Task: estimate the r2SCAN+rVV10 result for the reaction Si(OH)(OtBu)3 → Si(OH)(OtBu)2* + OtBu* (Si(OH)(OtBu)3 = tris(tert-butoxy)(hydroxy)silane) on Ru(0001) (clean surface) (simulation cell cross-section 1.01 nm²) (remark: not checked against measurements).
Answer: reaction energy (from the separated reactants to the adsorbed products, with the surface annealed) -2.63 eV

Q: What does rev-vdW-DF2//r2SCAN+rVV10 give for the reaction MoCl5 → MoCl4* + Cl* (opening one of the surface's Si-Si bonds) on Si(100)-(2×1), with one H on each dimer atom (1.18 nm² cell) (remark: not checked against measurements)?
A: The reaction energy (from the separated reactants to the adsorbed products) is -0.63 eV.

Task: estimate the rev-vdW-DF2//r2SCAN+rVV10 result for the etch step *MoO + *F → MoOF(g) (the Mo is an adatom, and takes F from the terrace) on Mo(110) with 3.6 F per nm² on its terrace (1.12 nm² cell) (remark: not checked against measurements; the open-shell product is less sure).
Answer: reaction energy (to the separated products) 5.14 eV, desorption energy of the gaseous product 5.42 eV and desorption energy of the gaseous product (from its lowest adsorbed form found) 5.73 eV

Task: estimate the rev-vdW-DF2//r2SCAN+rVV10 result for the reaction N-H* + Ru(dmpd)2 → N-Ru(dmpd)* + Hdmpd (Ru(dmpd)2 = bis(2,4-dimethylpentadienyl)ruthenium) on beta-Si<sub>3</sub>N<sub>4</sub> (0001) with 6.0 OH and 6.0 NH groups per nm² (simulation cell cross-section 1.50 nm²) (remark: not checked against measurements; the slab has a lower form).
Answer: reaction energy (from the separated reactants to the adsorbed products) 0.49 eV, reaction energy (from the separated reactants to the separated products) 1.04 eV and desorption energy of the gaseous product 0.55 eV

Q: What does r2SCAN+rVV10 give for the reaction Ru(tmm)(CO)3 → Ru(tmm)(CO)2* + CO (Ru(tmm)(CO)3 = tricarbonyl(trimethylenemethane)ruthenium) on dried amorphous SiO2, with strained, exposed Si and 1.4 free OH per nm² (1.45 nm² cell) (remark: not checked against measurements; one patch of a glass that a learned potential made; the slab has a lower form)?
A: The reaction energy (from the separated reactants to the adsorbed products) is 0.76 eV, the reaction energy (from the separated reactants to the separated products) is 0.91 eV and the desorption energy of the gaseous product is 0.16 eV.

Task: estimate the r2SCAN+rVV10//rev-vdW-DF2 result for CCC* → C2* + C* on Ir(111) (remark: not checked against measurements).
Answer: reaction energy (each species adsorbed separately) -0.59 eV

Task: estimate the rev-vdW-DF2 result for the reaction CH3NH2* → CH3NH* + H* on Ni/Si-terminated NiSi(111) (remark: not checked against measurements).
Answer: reaction energy (each species adsorbed separately) -0.37 eV

Q: What does PBE0-D3(BJ) on r2SCAN+rVV10 geometries give for the reaction Si-N + H2O → Si-OH + H-N of one molecule with one Si-N bond in silicon-rich amorphous SiN:H containing 13 at.% hydrogen (modeled as Si<sub>52</sub>N<sub>56</sub>H<sub>16</sub>) (one bond picked for low E<sub>TS</sub>, r = 1.78 Å, attacked Si coordination: 3 N + 1 Si, leaving N coordination: 3 Si at 103°/113° to the bond) (remark: the same calculation in r2SCAN+rVV10 missed its lab check on reaction energies; the glass is a bond-switching model)?
A: The reaction energy (from the free gas and the empty glass, negative if favourable) is -0.93 eV.